Simulation summary

Mg2Ga4Al [I4/mmm] / DFT-r2SCAN / rigidity modulus: 36 GPa / Young's modulus (Y): 90 GPa
Al7O3(PO4)5 [P1] / DFT-r2SCAN / rigidity modulus: 28 GPa / Young's modulus (Y): 69 GPa
RhSbAs [P21/c] / DFT-r2SCAN / rigidity modulus: 81 GPa / Young's modulus (Y): 202 GPa
Bi2O(SeO4)2 [P-1] / DFT-r2SCAN / rigidity modulus: 22 GPa / Young's modulus (Y): 54 GPa
Na12Bi4O11 [Cm] / r2SCAN+rVV10 / rigidity modulus: 28 GPa / Young's modulus (Y): 69 GPa
SnGe3Se4 [R3m] / r2SCAN+rVV10 / rigidity modulus: 24 GPa / Young's modulus (Y): 59 GPa
HfSiAs [P4/nmm] / DFT-r2SCAN / rigidity modulus: 87 GPa / Young's modulus (Y): 213 GPa
Zn2InGaAs2S2 [Pm] / DFT-r2SCAN / rigidity modulus: 35 GPa / Young's modulus (Y): 90 GPa
CaPr3Te4 [Pm-3m] / r2SCAN+rVV10 / rigidity modulus: 28 GPa / Young's modulus (Y): 72 GPa
Os2IrSi4 [I41/a] / DFT-r2SCAN / rigidity modulus: 100 GPa / Young's modulus (Y): 259 GPa
Cs2SnBr2F2 [Pnma] / r2SCAN+rVV10 / rigidity modulus: 5 GPa / Young's modulus (Y): 14 GPa
VW3 [Pm-3n] / DFT-r2SCAN / rigidity modulus: 112 GPa / Young's modulus (Y): 298 GPa
NaAg3Bi2Ni4V6O24 [I212121] / r2SCAN+U / rigidity modulus: 45 GPa / Young's modulus (Y): 120 GPa
ZnAl2GeN4 [P-42m] / DFT-r2SCAN / rigidity modulus: 118 GPa / Young's modulus (Y): 297 GPa
D4-ordered AgSbTe2 / DFT-r2SCAN / rigidity modulus: 20 GPa / Young's modulus (Y): 54 GPa
HfP2O6 [P21] / DFT-r2SCAN / rigidity modulus: 38 GPa / Young's modulus (Y): 92 GPa
ScInSe2 [R-3m] / r2SCAN+rVV10 / rigidity modulus: 28 GPa / Young's modulus (Y): 71 GPa
Hg4MoO5 [P2/c] / r2SCAN+rVV10 / rigidity modulus: 21 GPa / Young's modulus (Y): 55 GPa
Ni3In2Se2 [R-3m] / DFT-r2SCAN / rigidity modulus: 34 GPa / Young's modulus (Y): 90 GPa
La2Hf2O5S2 [I4/mmm] / DFT-r2SCAN / rigidity modulus: 57 GPa / Young's modulus (Y): 150 GPa
NaBiS2 [C2/c] / DFT-r2SCAN / rigidity modulus: 21 GPa / Young's modulus (Y): 50 GPa
IrZn5 [P3m1] / DFT-PBEsol / rigidity modulus: 52 GPa / Young's modulus (Y): 136 GPa
TaMn11Ga3Sn [Pm-3m] / DFT-r2SCAN / rigidity modulus: 45 GPa / Young's modulus (Y): 118 GPa
Ca4FeAl5Si6O24(OH)2 [Pm] / r2SCAN+U / rigidity modulus: 68 GPa / Young's modulus (Y): 173 GPa
Be4TeSe3 [P-43m] / DFT-r2SCAN / rigidity modulus: 52 GPa / Young's modulus (Y): 127 GPa
FeAsS [P21/c] / r2SCAN+rVV10 / rigidity modulus: 133 GPa / Young's modulus (Y): 312 GPa
Ca2Sn [Pnma] / DFT-r2SCAN / rigidity modulus: 19 GPa / Young's modulus (Y): 49 GPa
Hg2CdZnSe4 [I-4] / r2SCAN+rVV10 / rigidity modulus: 16 GPa / Young's modulus (Y): 45 GPa
BaZnGa [P6/mmm] / DFT-r2SCAN / rigidity modulus: 16 GPa / Young's modulus (Y): 42 GPa
rhombohedral perovskite LaCuO3 / r2SCAN+U / rigidity modulus: 70 GPa / Young's modulus (Y): 186 GPa
TeSe [P3221] / r2SCAN+D4 / rigidity modulus: 12 GPa / Young's modulus (Y): 29 GPa
Ca2Nd2O3N [R-3m] / DFT-r2SCAN / rigidity modulus: 83 GPa / Young's modulus (Y): 205 GPa